## TlPaO3 in Pm-3m
r2SCAN, harmonic results
top of the phonon spectrum by r2SCAN: 798 cm⁻¹
lowest phonon among the waves that double the cell (negative if imaginary) by r2SCAN: 43 cm⁻¹
ratio of the lowest phonon gap's upper edge to its lower (1 if there is no gap) by r2SCAN: 1.56
frequency of the octahedra's tilt by r2SCAN (negative if imaginary): 76 cm⁻¹